First-principles data

WC gives MgSn [Pm-3m] a formation energy from the elements of -0.13 eV per atom.

MACE-MPA-0 (machine-learned potential) predicts that Ba2PbO2S2 [P21/m] has a formation energy from the elements of -1.63 eV per atom.

GGA-PBEsol gives Au3Ni4In2 [C2/m] a formation energy from the elements of -0.07 eV per atom.

PET-OMat-S (machine-learned potential) gives Sb2B2PAs3 [Cm] a formation energy from the elements of 0.12 eV per atom.

r²SCAN+rVV10 predicts that 2H-MoSSe [P63mc] (remark: doubtful: it includes the strain energy of another functional's geometry) has a formation energy from the elements of -0.90 eV per atom.

GGA-PBEsol predicts that Li3UO4 [I4/mmm] has a formation energy from the elements of -2.64 eV per atom.

SevenNet-0 (machine-learned potential) predicts that Ag2InCl5 [Cmcm] has a formation energy from the elements of -0.83 eV per atom.

SevenNet-l3i5 (machine-learned potential) predicts that MnCoSi [Cm] (remark: not the ground state) has a formation energy from the elements of -0.46 eV per atom.

GGA-PBEsol gives Ga6AsBi5 [R3] a formation energy from the elements of 0.03 eV per atom.

r²SCAN predicts that Ru6Al [R-3] has a formation energy from the elements of 0.21 eV per atom.

GGA-PBEsol gives Ir4B [R-3m] a formation energy from the elements of 0.05 eV per atom.

HSE06 predicts that RbLiGeF6 [P312] has a formation energy from the elements of -2.88 eV per atom.

r²SCAN+D3(BJ) predicts that VSn2SSe5 [P3m1] (remark: doubtful: it includes the strain energy of another functional's geometry) has a formation energy from the elements of -0.55 eV per atom.

PET-MAD-S 1.6+D3(BJ) (machine-learned potential) predicts that C10H10F6ClN2P [C2/m] has a formation energy from the elements of -0.71 eV per atom.

GGA-PBEsol gives ordered PbAs0.5P0.5 [Amm2] a formation energy from the elements of 0.13 eV per atom.

HSE06 predicts that Ni4Cu5In3 [P3m1] has a formation energy from the elements of -0.04 eV per atom.